First-principles data

1. ScZnAlO4 in Imma: BEEF-vdW volume 11.1 Å³/atom
2. Mn₂AlB₂ MAB phase, under uniaxial strain of +1% in the [100] direction: PET-OMat-S (machine-learned potential) (remark: without LO-TO splitting) highest zone-center phonon frequency 883 cm-1
3. MgHfPt4Zn2 in P4/mmm: PBEsol (remark: without LO-TO splitting) highest zone-center phonon frequency 303 cm-1
4. Ta2VMnCo2 in C2/m: WC net magnetic moment 0.23 μB/atom
5. IrNiSi in No. 131: MACE-MPA-0 (machine-learned potential) shear modulus (Hill average) 67.89 GPa, Young's modulus (Hill average) 182.2 GPa, elastic constant C11 267.5 GPa, elastic constant C12 159.6 GPa, elastic constant C13 137.2 GPa, elastic constant C33 326.9 GPa
6. wurtzite CdSe in No. 186, +2% [11̄00] uniaxial strain, lateral dimensions fixed: HSE06 computed band gap 1.49 eV; vs lab value: unstrained CdSe (P63mc): band gap = 1.74 eV (300 K)
7. Cd₄BeS₅ in No. 119: HSE06 formation energy -0.80 eV/atom
8. C₃BrN in No. 11: PBEsol+D3 shear modulus (Hill average) 11.61 GPa, Young's modulus (Hill average) 29.83 GPa, Poisson's ratio (Hill average) 0.284